With Stillinger-Weber (force field), we obtain for a 2D form of Mo2WSe3Te3 a maximum zone-centre vibrational frequency of the computational cell of 371.4 cm^-1.
With SevenNet-l3i5 (machine-learned potential), we obtain for A15 Ta3Sn a maximum zone-centre vibrational frequency of the computational cell of 183.2 cm^-1.